Simulation summary

Compound  System  Theory  Spin density integrated over the atom's Voronoi cell [electrons]  Integrated s spin density inside the atomic PAW sphere [electrons]  PAW-sphere p spin population of the atom [electrons]  Atomic d spin population ρ_d (PAW sphere) [electrons]
Si-I  C-C pair (Cᵢ–Cᵢ), charge -1, spin 1/2, about Cs symmetry, nucleus: Si with 4 Si at 2.32 to 2.36 Å, 3.14 Å from the atom with the most spin, mean of 2 alike  HSE  0.035  0.004  0.012  0.001